First-principles data

Crystal	Space group	Method	Bulk modulus [GPa]
ScFeSi	P-62m	DFT-r2SCAN	114